Computed values

Ag1 C2 Nb4 Sn1 (11-20) surface [P-6m2, #187], d$_{slab}$ = 7.9 Å | HISS | density of states N(E) averaged over approximately E$_F$ ± 0.2 eV: 0.372 states/eV per atom
Cu1 Ni1 Zr4 (100) surface [I422, #97], d$_{slab}$ = 9.8 Å | LDA (remark: doubtful: the average over energy may be far from the value at the Fermi level itself, and can even change the other way) | density of states N(E) averaged over approximately E$_F$ ± 0.2 eV: 1.205 states/eV per atom
Co2 Rh1 (100) surface [P4/nmm, #129], d$_{slab}$ = 10.3 Å | LDA | density of states N(E) averaged over approximately E$_F$ ± 0.2 eV: 1.460 states/eV per atom | spin polarisation of the electronic states near the Fermi level: -26.99 % | largest local magnetic moment (spin contribution): 1.837 μ_B
C1 Hf1 N1 Zr1 (100) surface [I-4m2, #119], d$_{slab}$ = 11.5 Å | GGA-PBEsol (remark: doubtful) | density of states N(E) averaged over approximately E$_F$ ± 0.2 eV: 0.213 states/eV per atom